Calculated properties

Formula; Case; Functional; Remark; Result
thermal ALD process for TiN with Ti(C6H6)2 as the first precursor and N2H4 as the second reactant on N- and Ti-co-terminated TiN(100); doses: 10 Pa for 2 s then 100 Pa for 10 s, with 5 s purges; a mean-field microkinetic model on rev-vdW-DF2 (worse than guessing on published processes); "this model missed its lab check; the model lacks some of a nitride's states, so a lack of growth may be false; growth from the precursor alone may be false; the model has no sink for the precursor's carbon, so any that stays limits growth; self-limited growth"; "net per-cycle N growth at 400 °C 0.64 atoms/nm²; net per-cycle Ti growth at 400 °C 0.64 atoms/nm²"
thermal ALD TaN grown on N-terminated (10-11) ε-TaN with Ta(CH3)3Cl2 and NH3 dosed in that order; doses: 10 Pa for 2 s then 100 Pa for 10 s, with 5 s purges; a mean-field microkinetic model on rev-vdW-DF2 (worse than guessing on published processes); "this model missed its lab check; the model lacks some of a nitride's states, so a lack of growth may be false; growth from the precursor alone may be false; the model has no sink for the precursor's carbon, so any that stays limits growth; by-products leave only because the model's crowding weakens their binding; self-limited growth, with solid C favoured; the amount may depend on the film's assumed reach"; "net per-cycle N growth at 400 °C 1.1 atoms/nm²; net per-cycle Ta growth at 400 °C 0.98 atoms/nm²"